Computed values

compound	space group	case	lab value	method	remark	result
Ta2WMoSi8	Cmm2, orthorhombic	(010) face, film 8.0 angstroms in thickness	-	DFT (PBEsol)	-	electron work function 4.33 eV
Ba2ZrTiO6	Amm2, orthorhombic	neutral vacancy on the oxygen sublattice (next to 1 Ti), 30-atom supercell, elemental reference states	-	SevenNet-0 (machine-learned potential)	-	formation energy E_f 5.16 eV
Mg2AsI	R3m, rhombohedral	-	-	DFT (PBE)	doubtful	hole effective mass m_h* harmonically averaged over directions 0.335 m_e
rock-salt NbC	Fm-3m	-	a = 4.469 Å (293 K), density 7780 kg/m³ (298 K)	DFT (PBEsol)	-	a-axis lattice constant 4.448 Å; mass density 7.918 g/cc; average nearest-neighbor distance 2.224 Å; smallest interatomic separation 2.224 Å
cobalt antimony sulfide (CoSbS)	P213, cubic	(001) face, film 11.5 angstroms in thickness	-	DFT-LDA	-	VBM depth below vacuum 4.79 eV
CuAl5	-	(001) surface slab, parent-cubic {111} orientation, thickness of about 13 Å, with replacement of the outermost aluminum by platinum	-	DFT-LDA	doubtful	mean density of states in a window of roughly ±0.2 eV centred on E_F 0.294 states/eV per atom
Al2PAs	R3m, rhombohedral	sulfur incorporated on the arsenic sublattice, site fraction 1/7	-	DFT (PBE)	-	substitution energy E_sub 0.07 eV
Y4SeSTe4	Imm2	(100) surface, 6.7 Å film	-	DFT-LDA	-	average nearest-neighbor distance 2.775 Å; distance between the top and bottom atomic planes of the slab 4.657 Å; smallest interatomic separation 2.439 Å
K2Sb2Al2O7	P-3m1	Si substituting for Sb, 1 in 4	-	r2SCANh	-	calculated largest E_g near the Fermi energy 2.787 eV; calculated gap between the highest occupied and lowest unoccupied levels 2.787 eV; total spin magnetic moment of the cell 1 μ_B; largest local spin magnetic moment μ_spin 0.238 μ_B
Ga2SeS	P3m1	sheet, 2 layers	-	RPBE+D3	-	VBM depth below vacuum 5.51 eV
PbZnSeTe	R3m, rhombohedral	-	-	PET-MAD-S 1.6+D3(BJ) (machine-learned potential)	-	B_0 23 GPa
InAlN2	I-42d, tetragonal	neutral oxygen at an interstitial site, 32-atom host supercell	Al0.5In0.5N (alloy, wurtzite, P63mc): optical gap 2.56 eV (film, sputtered on sapphire, degenerate n-type 10^20-10^21 cm-3, Burstein-Moss shifted)	DFT-LDA	-	calculated largest E_g near the Fermi energy 1.158 eV; calculated gap between the highest occupied and lowest unoccupied levels 1.158 eV
orthorhombic GeS	Pnma	sheet, 1 layer	-	rev-vdW-DF2	doubtful	cleaving energy 0.50 J m⁻²
GeSi4	C2/m	(100) surface, 5.6 Å film, hydrogen-capped	-	DFT-LDA	doubtful: it includes the strain energy of another functional's geometry	surface energy referenced to the bulk and molecular H2 0.018 J m⁻²
IrCu	P-6m2, hexagonal	(11-20) face, film 8.0 angstroms in thickness	-	WC	-	mean density of states in a window of roughly ±0.2 eV centred on E_F 1.056 states/eV per atom
lithium niobate (LiNbO3)	-	(10-11) surface slab, ≈9 Å thick, O → S substitution at the outermost O sites	-	DFT-LDA	-	VBM depth below vacuum 7.16 eV
Cd2Zn2SeTe3	Pmm2, orthorhombic	-	-	WC	-	electron effective mass m* 0.07 m_e
Mn2RuPtP2	Pmn21, orthorhombic	cobalt incorporated on the manganese sublattice (3-fold site), 25% Co doping	-	revPBE	-	mean density of states in a window of roughly ±0.4 eV centred on E_F 0.465 states/eV per atom; spin polarisation near the Fermi level -24.22 %; total spin magnetic moment of the cell 10.23 μ_B; largest local spin magnetic moment μ_spin 3.106 μ_B
CuAgCd	Cmcm	-	-	PET-OMat-S (machine-learned potential)	doubtful: the cell and its end members may not have kept one structure	mixing energy relative to Cu2Cd and Ag2Cd in the P63/mmc structure 23.76 meV per atom
SnGeSi4	P3m1	-	-	DFT (PBE)	-	single-crystal elastic constant C33 153.6 GPa; single-crystal elastic constant C44 43.06 GPa; ν_VRH 0.217; estimated Vickers hardness (empirical correlation) 7.361 GPa; longitudinal sound velocity v_l (polycrystalline) 6.114 km s⁻¹; isotropic aggregate V_S 3.675 km s⁻¹
BiPd	P63/mmc, hexagonal	(11-20) face, film 8.5 angstroms in thickness	-	rVV10	doubtful: it includes the strain energy of another functional's geometry	surface energy 0.91 J m⁻²
Mg2InSn	Cmmm, orthorhombic	-	-	DFT (PBEsol)	-	mean atomic volume 23.1 Å³ per atom
rutile SnO2	P42/mnm	(100) surface, 7.2 Å film	SnO2 (P42/mnm): ionisation energy 7.9 eV	DFT (PBE)	-	VBM depth below vacuum 7.98 eV
Al2InGa3Sb6	P31m, trigonal	(10-10) face, film 19.7 angstroms in thickness	-	r2SCAN meta-GGA	-	VBM depth below vacuum 4.80 eV
tungsten dinitride (WN2)	P63/mmc, hexagonal	-	-	PET-OMat-S (machine-learned potential)	-	formation enthalpy -0.33 eV/atom
ThMn2Ge2	I4/mmm	(100) surface, 8.0 Å film	-	DFT (PBEsol)	-	average nearest-neighbor distance 2.505 Å; distance between the top and bottom atomic planes of the slab 6.277 Å; smallest interatomic separation 2.340 Å
Zn3SiSe	P3m1, trigonal	ultrathin sheet, thickness of 2 layers	-	DFT-LDA	doubtful	electron work function 4.83 eV
tungsten sulfoselenide (WSeS)	C2/m, monoclinic	ultrathin sheet, 1 layer thick	-	optB86b-vdW	-	conduction band minimum below the vacuum level 3.71 eV
Cs6OBr3Cl	R-3c, rhombohedral	-	-	DFT (PBE)	doubtful: it includes the strain energy of another functional's geometry	formation enthalpy -1.64 eV/atom
LiGe	I41/a	(110) surface, 3.5 Å film	-	DFT (PBE)	-	mean density of states in a window of roughly ±0.2 eV centred on E_F 0.311 states/eV per atom
NbMo	Cmmm, orthorhombic	(100) face, film 12.9 angstroms in thickness	-	PET-MAD-S 1.6 (machine-learned potential)	-	surface energy 2.94 J m⁻²
CsRbIn2Te4	C2, monoclinic	selenium incorporated on the tellurium sublattice (site 2 of 2), site fraction 1/16	-	HSE06 hybrid DFT	-	calculated largest E_g near the Fermi energy 2.297 eV; calculated gap between the highest occupied and lowest unoccupied levels 2.297 eV